At the r2SCAN level, Ca2TaIr3 [P63/mmc] shows a 400–700 nm absorption cross section per volume of a sphere in water in the small-particle limit of 14 μm²/μm³ and a 700–1350 nm absorption cross section per volume of a sphere in water in the small-particle limit of 5.0 μm²/μm³. At the r2SCAN level, Ir2Ti2Mg [No. 127] shows a 400–700 nm absorption cross section per volume of a sphere in water in the small-particle limit of 11 μm²/μm³ and a 700–1350 nm absorption cross section per volume of a sphere in water in the small-particle limit of 5.6 μm²/μm³. According to r2SCAN, SmLiGe [No. 189] has a 400–700 nm absorption cross section per volume of a sphere in water in the small-particle limit of 13 μm²/μm³ and a 700–1350 nm absorption cross section per volume of a sphere in water in the small-particle limit of 3.2 μm²/μm³. At the r2SCAN level, Au4ZnGa2 [R-3m] shows a 400–700 nm absorption cross section per volume of a sphere in water in the small-particle limit of 14 μm²/μm³ and a 700–1350 nm absorption cross section per volume of a sphere in water in the small-particle limit of 2.4 μm²/μm³.